DFT results

GaTe, two-dimensional structure, in-plane uniaxial ε = +1%, ⊥ shortest lattice translation / PBEsol+D3(BJ) / electron affinity χ: 3.62 eV
Sn<sub>2</sub>Ge<sub>2</sub>SeTe<sub>3</sub>, two-dimensional structure / rev-vdW-DF2 (remark: doubtful) / electron affinity χ: 3.78 eV
In<sub>4</sub>Se<sub>3</sub>S, two-dimensional structure, strained +1.6% along both in-plane axes / PW91 (remark: doubtful) / electron affinity χ: 4.67 eV
InF, two-dimensional structure / HSE06@PBE / electron affinity χ: 2.83 eV
InGaSeTe, two-dimensional structure, strained +1.2% along both in-plane axes / DFT (PBEsol) (remark: doubtful) / electron affinity χ: 4.59 eV
Hf<sub>2</sub>S<sub>3</sub>Se, two-dimensional structure / rVV10 / electron affinity χ: 5.19 eV
InS, two-dimensional structure, in-plane uniaxial ε = +0.75%, ⊥ shortest lattice translation / DFT-LDA / electron affinity χ: 4.82 eV
BiSb<sub>3</sub>S<sub>3</sub>Te<sub>3</sub>, two-dimensional structure, strained +1.5% along both in-plane axes / HSE06 hybrid DFT (remark: doubtful) / electron affinity χ: 4.32 eV
NiO<sub>2</sub>, two-dimensional structure / WC / electron affinity χ: 6.89 eV
BiSbSe<sub>3</sub>, two-dimensional structure / DFT (PBEsol) / electron affinity χ: 5.04 eV
HfS<sub>2</sub>, two-dimensional structure / DFT (PBE) / electron affinity χ: 5.11 eV
SnSb<sub>2</sub>Te<sub>4</sub>, two-dimensional structure, strained +1.5% along both in-plane axes / revPBE+D3 / electron affinity χ: 4.15 eV
Ga<sub>2</sub>NCl, two-dimensional structure / DFT (PBE) / electron affinity χ: 3.57 eV
GaSe, two-dimensional structure, strained +4% along both in-plane axes / r2SCAN meta-GGA / electron affinity χ: 4.36 eV
Sn3Ge5S4Se4, sheet, +2% biaxial strain in its plane / DFT-LDA (remark: doubtful) / electron affinity χ: 4.14 eV
WSSe, sheet, -0.75% uniaxial strain along a shortest lattice vector / r2SCAN meta-GGA (remark: doubtful) / electron affinity χ: 3.27 eV